## Si(110) covered with hydrogen except at the reacting site, band of the torsion of SiH bonded to Si (mixed with the bend of H bonded to two Si; one mode per cell) at the reacting site after the step SiH3* → SiH* + H2(g) (at two bonded surface atoms (Si-SiH3 and Si-H)), cell area 1.3 nm²
r2SCAN+rVV10 results
remark: the product may have lower forms
wave number (harmonic): 518 cm-1
harmonic wavenumber with deuterium substituted for hydrogen: 382 cm-1